First-principles data

Q: What does LDA on r2SCAN+rVV10 geometries give for a shorted metal-ferroelectric-metal structure of Pca2_1 Hf$_{0.5}$Zr$_{0.5}$O$_2$(001) with O-terminated RuO$_2$(100) as top and bottom electrodes (8 cation planes thick, ordered alloy, rutile RuO2 strained to fit the film, abrupt single-domain model, polarization counted from cubic fluorite, with 1/2 O removed and 1/2 F added for each outermost cation at its top interface) (remark: not checked against measurements; an electrode reconstructed; sensitive to spin; such voltages were far off in lab checks, mostly with the wrong sign)?
A: The built-in potential at zero displacement field (top minus bottom electron barrier) is -0.16 V.

Q: What does PBEsol on r2SCAN+rVV10 geometries give for the short-circuited Ru(0001)/Pca2_1-ZrO$_2$(111)/Ru(0001) heterostructure (6 cation planes thick, hcp Ru strained to fit the film, abrupt single-domain model, polarization counted from cubic fluorite, with 1/2 N added for each outermost cation at its top interface) (remark: not checked against measurements; such voltages were far off in lab checks, mostly with the wrong sign)?
A: The built-in potential at zero displacement field (top minus bottom electron barrier) is 0.15 V.

Task: estimate the PBEsol on r2SCAN+rVV10 geometries result for a metal–ferroelectric–metal stack (P4mm KNbO$_3$ (001) film, RuAl (001) electrodes with Ru termination, short-circuited) (16 cation planes, NbO$_2$/KO terminated (bottom/top), CsCl-type RuAl electrodes strained to the film, abrupt monodomain model) (remark: not checked against measurements; the electrode is strained by up to 5.8%; sensitive to the k-mesh; carriers spilled into the film in r2SCAN+rVV10, so barriers and fields reflect a pinned band edge, not the interface; such voltages were far off in lab checks, mostly with the wrong sign).
Answer: built-in potential at zero displacement field (top minus bottom electron barrier) -0.15 V

Task: estimate the r2SCAN+rVV10 result for a shorted capacitor of polar (Pca21) Hf0.5Zr0.5O2 (001) on Ti-ended TiN(111) and under Mo(110) (8 cation planes thick, ordered alloy, rock-salt TiN and bcc Mo strained to fit the film, abrupt single-domain model, polarization counted from cubic fluorite) (remark: not checked against measurements; such voltages were far off in lab checks, mostly with the wrong sign).
Answer: built-in potential at zero displacement field (top minus bottom electron barrier) 0.90 V